Calculated properties

* a-InZnO (In:Zn = 2:1), In atom (bonded to 6 O; 3.90 Å from the defect) at interstitial H (charge -1; as H on metal; nearest metals In at 1.8 Å, In at 2.1 Å, In at 2.4 Å, Zn at 3.0 Å and Zn at 3.1 Å): LAK on r2SCAN geometries (remark: such values missed their lab check, which had only other elements; a learned potential made the glass; usually not the lowest form at this charge; the sign means little, as η is near 1) ¹¹⁵In nuclear quadrupole coupling constant (C_Q) -187 MHz
* amorphous 2:3:1 indium-gallium-zinc oxide, In atom (bonded to 6 O at 2.16 to 2.34 Å), quenched sample no. 3, free of defects: r2SCAN (remark: such values missed their lab check, which had only other elements; a learned potential made the glass) ¹¹⁵In nuclear quadrupole coupling constant (C_Q) 99 MHz, asymmetry parameter of the nuclear quadrupole interaction 0.47